DFT results

Ti2Ni2Cu2InAl in P-4m2 | r²SCAN | reflectance (450 nm): 42 % | reflectance (550 nm): 44 % | reflectance (633 nm): 43 % | reflectance (650 nm): 43 %
SnGeVO₆ in No. 102 | HSE | theoretical band gap: 3.13 eV
NpIn₂RbBr₆ in No. 146 | HSE | theoretical least direct gap: 3.66 eV
S₅I₂O₁₈ in No. 15 | r²SCAN+rVV10 | mean Bader charge (S): 3.93 e | mean Bader charge (I): 1.77 e | mean Bader charge (O): -1.29 e
CaAg2SiS4 in I222 | r²SCAN shifted to the HSE06 gap | refractive index at 589 nm (along a): 2.62 | refractive index at 589 nm (along b): 2.43 | refractive index at 589 nm (along c): 2.59
In₂Ba₅As in No. 140 | r²SCAN | mean Bader basin volume (Ba): 35.5 Å³ | mean Bader basin volume (In): 48.4 Å³ | mean Bader basin volume (As): 53.3 Å³
Zr2W3Si4 in Pnma | r²SCAN | states at Fermi level with spin-orbit coupling: 0.47 per eV per atom | cohesive energy with spin-orbit coupling: 6.40 eV/atom
NpTl₂RbF₈ in No. 119 | r²SCAN | magnetic moment: 0.17 μB per atom